Computed values

PET-MAD-S 1.6 (machine-learned potential) run on ordered WSi0.5Ge1.5 [Amm2] finished: energy of formation = 0.04 eV/atom
GGA-PBEsol run on Pd4 Sc3 Y1 [P4/mmm] finished: phonon-limited resistivity at 300 K = 14.8 μΩ cm